At the rev-vdW-DF2//r2SCAN+rVV10 level, the reaction [C6H6N]* + Ru(acac)2(CO)2 → acac* + [C6H6N]Ru(acac)(CO)2 (Ru(acac)2(CO)2 = bis(acetylacetonato)dicarbonylruthenium) at a full inhibitor layer of aniline (bound by aniline → C6H6N* + ½ H2; 5.4 per nm²) on clean Cu(111) (supercell area of 1.48 nm²) (remark: not checked against measurements; a surface atom is drawn up, over an unknown barrier; from a constrained structure, not a true saddle) shows an ETS relative to the separated reactants of 2.60 eV and a reaction barrier from the adsorbed state of 3.06 eV.
At the optB88-vdW//r2SCAN+rVV10 level, the reaction HfCl4 → HfCl3* + Cl* at a full inhibitor layer of pinacolborane (bound by HBpin + H* → BC6H12O2* + H2; 3.3 per nm²) on OH-terminated amorphous HfO2 (6.7 OH nm⁻²) (supercell area of 1.19 nm²) (remark: not checked against measurements; one patch of a glass that a learned potential made; the top may be a constrained point on the way into the layer) shows an ETS relative to the separated reactants of 2.72 eV and a TS energy on the inhibited surface relative to that on the uninhibited surface, each at its best site of 4.72 eV.
According to rev-vdW-DF2//r2SCAN+rVV10, the reaction HfCpCl3 → Hf(C5H5)Cl2* + Cl* (HfCpCl3 = trichloro(cyclopentadienyl)hafnium) at a full inhibitor layer of aniline (bound by aniline → C6H6N* + ½ H2; 2.7 per nm²) on bare W(110) (1.48 nm² cell) (remark: not checked against measurements; the top may be a constrained point on the way into the layer) has an ETS relative to the separated reactants of -0.51 eV.
At the rev-vdW-DF2//r2SCAN+rVV10 level, the reaction Hf(OtBu)4 → C16H35HfO4* + H* (by C-H scission, on the surface's metal atoms; Hf(OtBu)4 = tetrakis(tert-butoxo)hafnium) on (2×2) oxygen-covered Ru(0001) surface (¼ ML in threefold hcp sites) (supercell area of 1.76 nm²) (remark: r2SCAN+rVV10 missed its lab check on barriers) shows an ETS relative to the separated reactants of -1.01 eV.
According to HSE06-D3(BJ)//r2SCAN+rVV10, the reaction [C2H3O2]* + Mo(MeCp)(CO)2(NO) → [C2H3O2]Mo(MeCp)(CO)(NO)* + CO (Mo(MeCp)(CO)2(NO) = dicarbonyl(methylcyclopentadienyl)(nitrosyl)molybdenum) at a full inhibitor layer of acetic acid (bound by AcOH + OH* → C2H3O2* + H2O; 3.4 per nm²) on amorphous SiO2 with 4.1 OH per nm² (1.45 nm² cell) (remark: not checked against measurements; from a constrained structure, not a true saddle; one patch of a glass that a learned potential made; the slab has a lower form) has an ETS relative to the separated reactants of 0.82 eV and a reaction barrier from the adsorbed state of 1.58 eV.
At the HSE06-D3(BJ)//r2SCAN+rVV10 level, the reaction O-[C4H11Si]* + MoO2Cl2 → O-MoOCl2(O[C4H11Si])* at a full inhibitor layer of butylsilane (bound by SiH3(nBu) + H* → SiC4H11* + H2; 2.7 per nm²), less one molecule per cell, on OH-terminated amorphous Al2O3 (7.2 OH nm⁻²) (supercell area of 1.11 nm²) (remark: not checked against measurements; an unconfirmed saddle; one patch of a glass that a learned potential made; the slab has a lower form; the top may be a constrained point on the way into the layer) shows an ETS relative to the separated reactants of -0.33 eV and a reaction barrier from the adsorbed state of 0.58 eV.
At the rev-vdW-DF2//r2SCAN+rVV10 level, the reaction MoCl5 → MoCl4* + Cl* at a full inhibitor layer of butylphosphonic acid (bound by BuPO3H2 → PC4H10O3* + ½ H2; 4.8 per nm²) on clean Pt(111) (supercell area of 1.67 nm²) (remark: not checked against measurements; the inhibitors move aside, over an unknown barrier; the top may be a constrained point on the way into the layer) shows an ETS relative to the separated reactants of 2.00 eV and a TS energy on the inhibited surface relative to that on the uninhibited surface, each at its best site of 4.36 eV.
At the r2SCAN+rVV10 level, the reaction Ru(EtCp)2 → C14H17Ru* + H* (by C-H scission, on the surface's metal atoms; Ru(EtCp)2 = bis(ethylcyclopentadienyl)ruthenium) at a full inhibitor layer of p-toluidine (bound by toluidine → C7H8N* + ½ H2; 5.6 per nm²) on bare TiN(100) surface (supercell area of 1.78 nm²) (remark: not checked against measurements; a surface atom is drawn up, over an unknown barrier; from a constrained structure, not a true saddle; its electronic state is in doubt) shows an ETS relative to the separated reactants of 6.63 eV, a reaction barrier from the adsorbed state of 7.20 eV and a TS energy on the inhibited surface relative to that on the uninhibited surface, each at its best site of 6.30 eV.